Formula & Space group & Case & Method & Remark & Result \\
\hline
AlInV2O8 & C2/m & - & revTPSS & doubtful & direction-averaged hole mass m$_h$ (harmonic mean) 1.970 m₀ \\
Ba5Bi2O2 & C2/m & - & PBEsol & - & direction-averaged hole mass m$_h$ (harmonic mean) 0.983 m₀ \\
Ga6P5As & P31m & - & r2SCAN & - & direction-averaged hole mass m$_h$ (harmonic mean) 0.262 m₀ \\
triclinic W$_3$Se$_4$STe & #1 & - & rev-vdW-DF2 & - & direction-averaged hole mass m$_h$ (harmonic mean) 0.936 m₀; ΔE$_{mix}$ vs. Cm W$_3$S$_5$Te and Cm W$_3$Se$_5$Te 1.946 meV per atom \\
monoclinic Rb$_2$Li$_2$Zn$_2$Te$_3$S & #5 & - & HSE06 & doubtful & direction-averaged hole mass m$_h$ (harmonic mean) 0.762 m₀ \\
monoclinic Mg$_2$AgGaSe$_3$S & #8 & - & PBEsol & - & direction-averaged hole mass m$_h$ (harmonic mean) 0.478 m₀; highest Γ-point phonon frequency of the simulation cell 336.2 cm-1; median of the energy distribution of optical transitions 5.417 eV; ΔE$_{mix}$ vs. I$\bar{4}$2m Mg$_2$AgGaS$_4$ and I$\bar{4}$2m Mg$_2$AgGaSe$_4$ 2.887 meV per atom \\
LiZnCdGaSe4 & I-4 & - & TASK & - & direction-averaged hole mass m$_h$ (harmonic mean) 0.578 m₀ \\
tetragonal Cu$_2$MnSiS$_4$ & #121 & - & r2SCAN & - & direction-averaged hole mass m$_h$ (harmonic mean) 0.589 m₀; modulus of rigidity (Hill average) 31.12 GPa; polycrystalline Young's modulus (Hill) 83.01 GPa; single-crystal elastic constant C11 111.9 GPa; single-crystal elastic constant C12 75.46 GPa; single-crystal elastic constant C13 67.64 GPa \\
rhombohedral KNbO$_3$ & #160 & - & HSE06 & doubtful & direction-averaged hole mass m$_h$ (harmonic mean) 1.637 m₀ \\
PbO & P63mc & sheet, 2 layers & vdW-DF-cx & - & direction-averaged hole mass m$_h$ (harmonic mean) 2.732 m₀ \\
rhombohedral NbS$_2$H & #160 & - & r2SCAN & - & direction-averaged hole mass m$_h$ (harmonic mean) 0.844 m₀ \\
MgZn4Se5 & I-4 & - & BEEF-vdW & - & direction-averaged hole mass m$_h$ (harmonic mean) 0.295 m₀ \\
monoclinic Mg$_2$Zn$_2$SiGeO$_8$ & #8 & - & PBEsol & doubtful & direction-averaged hole mass m$_h$ (harmonic mean) 3.278 m₀ \\
triclinic PtTeSe$_4$ & #2 & 2D sheet, 1-layer & rVV10 & doubtful & direction-averaged hole mass m$_h$ (harmonic mean) 1.025 m₀ \\
tetragonal ScGeTaO$_6$ & #102 & - & r2SCAN & - & direction-averaged hole mass m$_h$ (harmonic mean) 1.916 m₀ \\
monoclinic CdSbSe$_2$I & #12 & - & r2SCAN+SOC & - & direction-averaged hole mass m$_h$ (harmonic mean) 0.788 m₀ \\
Ba4Ti3SnS12 & I4mm & - & r2SCAN & doubtful: the gap is so narrow that the bands may be inverted & direction-averaged hole mass m$_h$ (harmonic mean) 0.586 m₀ \\
AlGa3PAs2Sb & P1 & - & SCAN & - & direction-averaged hole mass m$_h$ (harmonic mean) 0.147 m₀ \\
tetragonal AgAlSiTe$_4$ & #82 & - & WC & doubtful & direction-averaged hole mass m$_h$ (harmonic mean) 0.281 m₀ \\
MgCu2SiS2Se2 & Fmm2 & - & PBEsol & - & direction-averaged hole mass m$_h$ (harmonic mean) 0.463 m₀; modulus of rigidity (Hill average) 26.93 GPa; polycrystalline Young's modulus (Hill) 72.16 GPa; Poisson's ratio (Voigt–Reuss–Hill average) 0.340; longitudinal sound velocity v$_l$ (polycrystalline) 5.135 km/s \\
SnTeS4 & Pmn21 & sheet, 1 layer & rVV10 & - & direction-averaged hole mass m$_h$ (harmonic mean) 0.563 m₀ \\
ZrSn2S5Se & Cm & sheet, 1 layer & r2SCAN & - & direction-averaged hole mass m$_h$ (harmonic mean) 0.301 m₀ \\
trigonal Mg$_2$Ga$_2$S$_5$ & #164 & - & LDA & - & direction-averaged hole mass m$_h$ (harmonic mean) 0.744 m₀ \\
tetragonal NaAlSe$_2$ & #122 & - & PBEsol & - & direction-averaged hole mass m$_h$ (harmonic mean) 0.549 m₀; single-crystal elastic constant C11 67.47 GPa; single-crystal elastic constant C12 25.55 GPa; single-crystal elastic constant C13 26.70 GPa; single-crystal elastic constant C33 24.17 GPa \\
orthorhombic Li$_2$SiTeSe$_2$ & #36 & - & HSE06 & - & direction-averaged hole mass m$_h$ (harmonic mean) 0.500 m₀ \\
Be4Si4SbNAs6 & P1 & - & MS-PBEl & doubtful: the gap is so narrow that the bands may be inverted & direction-averaged hole mass m$_h$ (harmonic mean) 0.253 m₀ \\
orthorhombic GeO & #44 & - & r2SCAN+rVV10 & - & direction-averaged hole mass m$_h$ (harmonic mean) 1.260 m₀ \\
orthorhombic SnPbGe$_4$Si$_{10}$ & #38 & - & mBJ & - & direction-averaged hole mass m$_h$ (harmonic mean) 0.196 m₀; median of the energy distribution of optical transitions 3.949 eV \\
monoclinic Cu$_2$CdSiTe$_3$S & #7 & - & r2SCAN & - & direction-averaged hole mass m$_h$ (harmonic mean) 0.342 m₀; ΔE$_{mix}$ vs. Pmn21 Cu$_2$CdSiS$_4$ and Pmn21 Cu$_2$CdSiTe$_4$ 27.03 meV per atom \\
tetragonal PbCdHg$_2$Se$_4$ & #121 & - & PBEsol & - & direction-averaged hole mass m$_h$ (harmonic mean) 0.768 m₀; modulus of rigidity (Hill average) 4.83 GPa; polycrystalline Young's modulus (Hill) 13.99 GPa; single-crystal elastic constant C11 53.72 GPa; single-crystal elastic constant C12 43.77 GPa; single-crystal elastic constant C13 41.76 GPa \\
monoclinic SnZrBr$_6$ & #12 & - & rVV10 & doubtful & direction-averaged hole mass m$_h$ (harmonic mean) 0.465 m₀ \\
monoclinic CsRbK$_4$Br$_6$ & #12 & - & PBEsol & - & direction-averaged hole mass m$_h$ (harmonic mean) 1.314 m₀; ΔE$_{mix}$ vs. P$\bar{3}$m1 CsK$_2$Br$_3$ and P$\bar{3}$m1 RbK$_2$Br$_3$ 1.405 meV per atom \\